{"compound": "complex of one oxygen vacancy and one added chlorine atom near the boundary between an amorphous Al2O3 film and bixbyite-phase In2O3(001)", "system": "at a depth of 5.2 Å in amorphous Al2O3 from interface 1", "method": "HISS", "remark": "one site in one model; a nearby site is lower; a lower state of another sort isn't counted; a lower structure may be missing; not checked against measurements", "passivation reaction energy (negative if exothermic) exchanging atoms with Cl2 molecules (Fermi level at mid-gap of bixbyite In2O3) [eV]": -1.14, "passivation reaction energy (negative if exothermic) from HCl, releasing 1/2 H2 (Fermi level at mid-gap of bixbyite In2O3) [eV]": -0.12}
{"compound": "V_O + Cl near the interface of a-SiO2 on a-InGaZnO4", "system": "at a depth of 0.7 Å in amorphous InGaZnO4 from interface 2", "method": "r2SCAN meta-GGA", "remark": "one site in one model; a lower structure may be missing; not checked against measurements", "passivation reaction energy (negative if exothermic) exchanging atoms with Cl2 molecules (Fermi level at mid-gap of amorphous InGaZnO4) [eV]": -0.28, "passivation reaction energy (negative if exothermic) from HCl, releasing 1/2 H2 (Fermi level at mid-gap of amorphous InGaZnO4) [eV]": 0.69}